DFT results

amorphous In-Ga-Zn-O (In:Ga:Zn = 5:1:6), In atom (bonded to 6 O at 2.05 to 2.40 Å), pristine, quenched model 6; HSE06 on r²SCAN geometries (remark: such values missed their lab check, which had only other elements; a learned potential made the glass); quadrupole coupling C_Q of ¹¹⁵In: -347 MHz
α-Al$_2$O$_3$, Zn$_{Al}$-Zr$_{Al}$ complex, charge +1, spin 1/2, about C1 symmetry, nucleus: O with 4 Al at 1.88 to 2.04 Å, 2.42 Å from the atom with the most spin; r²SCAN on HSE06 geometries (remark: in a test radical the isotropic part was over 25% off the all-electron value); isotropic ¹⁷O hyperfine coupling a: -33.5 MHz; axial ¹⁷O hyperfine coupling b (A∥ = a + 2b): -32.8 MHz
zinc-blende GaAs (space group F-43m), interstitial W, net spin 3 μB at charge +3 and 2 μB at charge +2; HSE06 (remark: such energies were too low in their lab check); vertical emission energy if radiative (electron capture at charge +3): 1.17 eV; vertical photoionization energy (hole release from charge +3): 0.18 eV
Si(100)-(2×1), with one H on each dimer atom, reaction Si-H* + Cu(hfac)2 → Si-Cu(hfac)* + Hhfac (ligand exchange on a hydrogen-ended surface), 1.18 nm² cell; rev-vdW-DF2//r²SCAN+rVV10 (remark: not checked against measurements); overall barrier (largest rise from any state to a later one, desorption included): 1.00 eV
O vacancy with added S near the amorphous SiO$_2$/amorphous InGaZnO$_4$ interface (model 2), in the amorphous InGaZnO$_4$, 1.3 Å away from interface 2; r2SCAN (remark: one site in one model; shallow levels aren't counted; the passivant doesn't stay bonded at the defect; includes a wider rearrangement of the stack; a more oxidized form may be more stable; its depth differs with its charge); stable charge with the Fermi level at the VBM of amorphous InGaZnO4: 6 e
bare RuAl(110), ordered monolayer of the phosphonic acid C8H19O3P (R-PO(OH)2 → RPO3* + H2, R = octyl), 3.99 molecules per nm², 1 per cell; rev-vdW-DF2 (remark: r2SCAN+rVV10's magnetism here may be an artefact); number of gauche bonds in the tails: 0 per cell; mean number of bonds to the surface: 4 per molecule; mean bond length from the molecule's O to the surface's Al: 1.91 Å; mean bond length from the molecule's O to the surface's Ru: 2.28 Å
ZrSi$_2$ (space group Cmcm), bound Cl–vacancy pair, with the vacancy on the Si site,, energetically preferred Si site, 10 Si and 4 Zr around Cl, vacancy creation energy counted, Cl supplied by Cl$_2$ gas, removed Si transferred to its elemental reservoir; r2SCAN (remark: not checked against measurements); solution energy (without zero-point energy): 1.05 eV; solution energy (with zero-point energy): 1.07 eV
the gas-phase protolysis Rh(acac)(cod) + CH3CH(CH3)OH → Rh(CH3CH(CH3)O)(cod) + Hacac, Hacac: acetylacetone (enol), acac: acetylacetonate, cod: 1,5-cyclooctadiene; ωB97M-V//ωB97X-D3(BJ) (remark: this method missed its lab check on transition metals' reaction enthalpies); reaction enthalpy at 298 K: 128.7 kJ/mol; Gibbs energy of reaction at 100 °C and 1 bar: 124.4 kJ/mol; Gibbs energy of reaction at 200 °C and 1 bar: 123.5 kJ/mol; Gibbs energy of reaction at 300 °C and 1 bar: 122.6 kJ/mol; Gibbs energy of reaction at 400 °C and 1 bar: 121.7 kJ/mol
Ge(100)-(2×1), with one H on each dimer atom, etch step (*Ge)2(*GeH)GeBr + HCl(g) → (*Ge)2GeBrCl + *GeH2 (HCl breaking the Ge-Ge dimer bond), 1.28 nm² cell; r²SCAN+rVV10 (remark: this method missed its lab check on barriers; a lower path may exist); activation barrier (from the adsorbed state): 1.49 eV; transition-state energy (relative to the separated reactants): 1.23 eV; reverse barrier: 1.15 eV
monoclinic HfO2(001) on amorphous SiO2, Hf atom (bonded to 6 O at 2.06 to 2.33 Å and 1 Si at 2.86 Å; 2.0 Å from the defect's centre; 0.9 Å into the monoclinic HfO2 from the interface) at an O vacancy (charge -1; spin moment 1 μB; 0.6 Å into the amorphous SiO2 from the interface) in a stack; r²SCAN ΔSCF on HSE06 geometries (remark: atoms' shifts narrowly missed their lab check; one small model of the interface; the mean of any spin-split line; the frozen core made Hf's shifts 21% too large in test molecules); core-level Hf 4f binding-energy shift (relative to the mean line inside the monoclinic HfO2 without the defect): -1.26 eV
gaseous Pt(OH)2F4; r²SCAN-D4//ωB97X-D3(BJ) (remark: the singlet is spin-contaminated, so the true gap may be twice this; strong spin-orbit coupling is left out); energy of the singlet relative to the triplet: 10.4 kJ/mol
SiBr$_2$(ads) on the mixed Sc–Si termination of ScSi(010) (unit cell edges c < a < b); rev-vdW-DF2 (remark: this method missed its lab check); adsorption energy (negative if bound): -3.42 eV; formation energy (against HBr(g), SiH4(g) and H2(g)): -3.64 eV
COOH on N(CH$_3$)$_2$/Mo(321) at a precoverage of 3.6 N(CH$_3$)$_2$/nm², surface cell area 1.11 nm²; rev-vdW-DF2; net Bader charge on the adsorbate: -0.93 e; work function change on adsorption: 0.18 eV; highest harmonic wavenumber of the adsorbate: 3459 cm-1
MoSi$_2$ (space group I4/mmm), cleavage along a (001) plane doped with S at Si sites, C11b structure, 2.44 S per nm² or 1 per 4 primitive cells of the plane, charge-neutral cell, cleaved between atomic planes 1.33 Å apart, Si-terminated on both sides; r²SCAN+rVV10 on r²SCAN geometries (remark: not checked against measurements); change in the relaxed work of separation per S atom (its segregation energy from the crystal to the new surface, negative if it embrittles): -2.44 eV; relative change in the relaxed work of separation (from the pure crystal's): -17.4 %; relaxed work of separation (both faces together): 4.52 J/m²
fully NH-covered TiN(111), with NH on the N sites that continue the bulk lattice, Cl atom (in AlCl2; bonded to Al; accepting an H bond from N; one of 2 alike) of the adsorbed product of the step N-H* + AlCl3 → N-AlCl2* + HCl, surface concentration Γ = 1.08 nm⁻²; PBEsol ΔSCF on r²SCAN+rVV10 geometries (remark: not checked against measurements; an idealized termination; the product may have lower forms); core-level Cl 2p3/2 binding-energy shift (relative to Cl bonded to Al in gaseous AlCl3, after adding the adsorbate-free surface's work function): -4.74 eV
amorphous In-Ga-Zn-O (In:Ga:Zn = 3:2:1), O atom (bonded to 2 In and 2 Ga at 1.94 to 2.46 Å), pristine, quenched model 3; HSE06 on r²SCAN geometries (remark: such values missed their lab check; a learned potential made the glass); quadrupole coupling C_Q of ¹⁷O: 5.00 MHz
amorphous In-Ga-Zn-O (In:Ga:Zn = 10:1:1), Ga atom (with a share of the trapped electrons; neighbours O at 1.89, 1.94, 1.98 and 2.06 Å; nearest metal In at 2.71 Å; 2.72 Å from the defect) at an O vacancy holding one H (charge -1; as H on metal; the missing O was bonded to 4 In; nearest metals In at 2.0 Å, In at 2.5 Å, In at 2.5 Å, Ga at 2.7 Å and In at 3.2 Å); LAK ΔSCF on r²SCAN geometries (remark: not checked against measurements; a learned potential made the glass; it may ionize in a larger cell; metals trap two of the electrons, and in HSE06 such forms are almost never as stable as charge +1; includes a lasting rearrangement of the glass; without the cell's charged background, about 0.2 eV higher per unit of positive charge); core-level Ga 2p binding-energy shift (relative to its element's mean in the defect-free film): -0.45 eV
2H-MoSe$_2$ (P63/mmc) substitutionally doped with fluorine to 3.2×10²⁰ cm⁻³ (1% of the selenium sites), no SOC, bulk layered, periodic neutral dopants at the undoped r2SCAN+rVV10 lattice constants, m site; TASK on r²SCAN+rVV10 geometries (remark: not checked against measurements; another form is close in energy, and other methods may prefer it); shift of the valence band edge on doping (aligned at the host's cores): -0.002 eV; spectral weight kept by the valence band edge: 99 %; share of the valence band edge on F: 0.1 %; spin splitting of the valence band edge (minority minus majority): 0.012 eV; shift of the conduction band edge on doping (aligned at the host's cores): -0.003 eV; spectral weight kept by the conduction band edge: 88 %
calcium-doped HfO$_2$ in the polar Pca2_1 phase, Ca on 6.25% of cation sites with compensating V_O on 3.12% of O sites, (001) layer under equibiaxial strain of -2%, one Hf$_{30}$Ca$_2$O$_{62}$ special quasi-random cell, domain-wall-free switching with interchange of spacer and polar sublayers; HSE06 on r²SCAN+rVV10 geometries (remark: not checked against measurements); switching barrier: 71.9 meV per formula unit
4H-SiC (space group P63mc), Si on C's site next to vanadium (V, which isn't a vacancy) on Si's site, 4H polytype, charge 0, spin 1/2, on the quasi-cubic site of C and the quasi-cubic site of Si, about C1 symmetry, nucleus: C with 3 Si at 1.85 to 1.86 Å and 1 V at 1.97 Å, 1.97 Å from the atom with the most spin; PBEsol on HSE06 geometries; isotropic ¹³C hyperfine coupling a: -10.2 MHz; axial ¹³C hyperfine coupling b (A∥ = a + 2b): 2.42 MHz; net spin on the atom (in its Voronoi cell): 0.017 electrons
breakdown of Ru(CH$_2$CHCHCH$_2$)(CO)$_3$* into Ru(CO)$_3$* and CH$_2$CHCHCH$_2$* on an Ru(0001) surface carrying a preadsorbed O layer of 10.1 atoms per nm², surface cell area 1.59 nm²; optB88-vdW//rev-vdW-DF2 (remark: the same calculation in rev-vdW-DF2 missed its lab check on clean surfaces' barriers; the barrier may be too high, as the path starts above the reactants' lowest state; only an estimate, as no saddle converged); energy of the transition state relative to the gas-phase reactant: -1.00 eV; energy of the transition state less that on the clean surface, both relative to the gas: 2.72 eV
α-cristobalite SiO$_2$(101) slab bearing 4.9 single silanols (≡Si-OH) per square nanometer of surface, band of the Si-O stretch of O bonded to Hf and Si (mixed with the Hf-O stretch of O bonded to Hf and Si; one mode per cell) at the reacting site after the step O-HfBr3* + H → O-HfBr2* + HBr (earlier: HfBr4 binds at O-H and loses Br as HBr), cell area 1.6 nm²; r²SCAN+rVV10 (remark: such values missed their lab check in r2SCAN+rVV10; the product may have lower forms); harmonic wavenumber: 1035 cm-1; harmonic wavenumber with D in place of H: 1039 cm-1
wurtzite GaN with Mg on 25% of the cation sites and Sn on 25% of the cation sites, stress-free, one quasi-random Ga24Mg12Sn12N48 cell, lowest unconstrained path found for polarization reversal in 48 formula units; r2SCAN (remark: not checked against measurements); switching barrier: 87.7 meV per formula unit
Hf (space group P63/mmc), Nb migration by the vacancy mechanism, on Hf's site, paired with a vacancy of Hf; optB86b-vdW on r²SCAN geometries (remark: the same calculation in r2SCAN missed its lab check on differences between solutes); activation energy of diffusion with equilibrium vacancies: 2.97 eV; activation energy of diffusion at a fixed vacancy concentration: 0.65 eV